Calculated properties

At the PBEsol ΔSCF on r2SCAN+rVV10 geometries level, a surface Zr atom (bonded to 6 O, and to N of the adsorbate; 0.9 Å below the adsorbate-free surface's top heavy atom; one of 3 alike) beside the adsorbed product of the step Hf(NMe2)4 → Hf(NMe2)3* + NMe2* on bare monoclinic-phase ZrO₂ (1̄11) substrate (surface coverage 0.75 nm⁻²) (remark: its lab check passed, but had no case like this; its calibration, in a metal, may not carry over; the product may have lower forms; less sure for a transition metal in a compound) shows a Zr 3d5/2 core ionization energy (relative to the vacuum level of the surface with no adsorbate, calibrated using one experimental peak) of 186.29 eV.